{"formula": "Mn4Co3Ni", "sg": "I4/mmm", "case": "(100) surface, 10.0 Å film", "xc": "r2SCAN+rVV10", "calculated E_gap [eV]": 0.0}
{"formula": "ZrIBr", "sg": "Cm, #8", "xc": "r2SCAN+D3(BJ)", "Hill-averaged shear modulus GH [GPa]": 16.07, "aggregate Young's modulus Y (VRH) [GPa]": 39.76, "Hill-averaged Poisson ratio": 0.237}